With SCAN+rVV10, we obtain for Sn3GeTe4 (P2/c) an energy at which optical absorption first reaches 10 per micrometre of 0.594 eV, a reflectance at 589 nm of 74.68 %, a n(589 nm) of 2.971, an absorption index k at 589 nm of 5.583, a n(193 nm) of 1.588 and an absorption index k at 193 nm of 1.788. With HSE, we obtain for SSe₂Te₃Zr₃ (#156) (remark: doubtful: it includes the strain energy of another functional's geometry) a heat of formation of -1.33 eV per atom. With r²SCAN, we obtain for Mo₈TaZr₃ (#160) a volume per atom of 17.9 Å³/atom. Calculations on Al₄Ir₃Pt (#166) with r²SCAN yield a volume per atom of 13.7 Å³/atom. Calculations on AlB₂Ga₂P₅ (#160) (under uniaxial strain of +2% in the [0001] direction) with GGA-PBEsol yield a harmonic mean of the directional hole effective masses of 0.311 m_e, an elastic strain energy of 4.652 meV per atom and a uniaxial normal stress (compression negative) of 4.519 GPa. With PET-OMAD-S (machine-learned potential), we obtain for NaLiZnTe2 (P3m1) (+1.5% biaxial strain in the (0001) plane) a volume per atom of 26.0 Å³/atom. With HSE, we obtain for AlCa₃NSb₂ (#71) a density of states within about 0.2 eV of the Fermi energy of 0.082 states/eV per atom. With GW (G0W0@HSE06), we obtain for PdTeBr (C2/m) a calculated band gap of 1.41 eV. Calculations on CuSeTl (#194) with BEEF-vdW yield a heat of formation of -0.28 eV per atom. In experiments on CuSeTl (P4/nmm), the formation enthalpy is -80.5 kJ/mol (298 K, EMF). Calculations on Ni₅Si (#12) with SevenNet-l3i5 (machine-learned potential) yield a lowest optical-branch frequency at the BZ center (negative for an imaginary mode) of 116.2 cm^-1. Calculations on Ag₄Mg₂Sr (#139) (under uniaxial strain of +1% in the [110] direction) with PET-OMat-S (machine-learned potential) yield a volume per atom of 22.0 Å³/atom. With r²SCAN, we obtain for Nb2NiBi (P21/m) (-0.5% biaxial strain in the (010) plane) a density of states within about 0.2 eV of the Fermi energy of 0.797 states/eV per atom, an elastic strain energy of 0.247 meV per atom and a ⟨σ∥⟩ (tension positive) of -0.541 GPa. With optPBE-vdW, we obtain for Al4P2AsSb (P3m1) a volume per atom of 23.8 Å³/atom. Calculations on In₄O₈Si (#12) (at a pressure of 12 GPa) with WC yield a calculated minimum direct energy gap of 1.315 eV. Calculations on Sc3In2N5 (Immm) (-1.5% biaxial strain in the (100) plane) with PET-MAD-S 1.6 (machine-learned potential) yield a volume per atom of 11.6 Å³/atom. With PET-OMat-S (machine-learned potential), we obtain for GeSi₈Sn₃ (#8) (under uniaxial strain of -0.75% in the [001] direction) an elastic strain energy of 0.351 meV per atom and a uniaxial normal stress (compression negative) of -0.584 GPa.